First-principles data

Crystal, Space group, Case, Functional, Remark, Result
Na3Sn2F6Cl, "R-3c, #167", "Bi_{Sn} center, 1 in 4", TM, "doubtful: the k-mesh, or the interpolation on it, may be too coarse", net spin moment of the cell 0.500 μB; largest spin moment on one atom 0.144 μB
Li3Ta2NbCo3Al3, "Imm2, #44", -, WC, doubtful: it includes the strain energy of another functional's geometry, energy of mixing from LiTaCoAl and LiNbCoAl in the F-43m structure -0.306 meV/atom
manganese chromium oxide MnCr2O8, -, "Mn_{Cr}[0] center in a sheet, 33-atom cell", HSE, -, net spin moment of the cell 10 μB; largest spin moment on one atom 2.728 μB
intermetallic WMoIrAg(010) surface, "Pmm2, #25", 15.7 Å film, r²SCAN, -, mean distance to the nearest neighbour 2.672 Å; distance between the film's outermost nuclei 13.85 Å; shortest distance between two atoms 2.549 Å
ordered Ta7W0.5Mo0.5, "P4/mmm, #123", "W_{Ta}[0] center (site 4 of 5), 32-atom cell", PBEsol+DMFT, -, largest lasting moment of a d shell in the paramagnet 0.113 μB; largest instantaneous moment of a d shell 1.743 μB
cobalt aluminum chloride CoAlCl6, -, "Ge_{Co} center in a sheet, 1 in 4", r²SCAN+rVV10, -, work function 7.09 eV
C11b Cr2Al, -, -, HISS, -, density of states within about 0.4 eV of the Fermi level 0.400 states/eV per atom
Zr4TiNbN6, P3m1, "C substituting for N (site 2 of 6), 1 in 24", optPBE-vdW, "doubtful: the cells may differ in a second way, such as a distortion that only some of them made, so their differences needn't come from the stated change", density of states within about 0.4 eV of the Fermi level 0.371 states/eV per atom
L12 AuCu3, Pm-3m, "Fe substituting for Au, 1 in 8", r²SCAN, -, density of states within about 0.4 eV of the Fermi level 0.339 states/eV per atom; spin polarisation near the Fermi level -17.47 %; largest spin moment on one atom 3.021 μB
intermetallic MgPtIn4, "I4/mcm, #140", "Al_{Pt} center, 1 in 4", r²SCAN+rVV10, -, substitution energy 2.13 eV
TaWSSe3, "P-3m1, #164", "Sb_{Se} center (site 2 of 3), 1 in 18", r²SCAN, -, density of states within about 0.4 eV of the Fermi level 0.347 states/eV per atom
intermetallic Mg2Sc3Hf, "P4/mmm, #123", -, vdW-DF-C09, -, density of states within about 0.4 eV of the Fermi level 1.105 states/eV per atom